When an unsupported slab model of β-Ga2O3(100) built from 6 cation layers of the C2/m crystal (indexed on a 12.2 × 3.0 × 5.8 Å cell, 2×1 cell, with 1 × (O added as a peroxide) on each face per 35 Å² cell) is calculated with r²SCAN+rVV10 (remark: not checked against measurements), the mean Bader charge of the cations in cation layer 1, counted inward from the surface and averaged over the two faces is 1.95 e, the mean Bader charge of the cations in cation layer 2, counted inward from the surface and averaged over the two faces is 1.96 e and the mean Bader charge of the cations in cation layer 3, counted inward from the surface and averaged over the two faces is 1.96 e.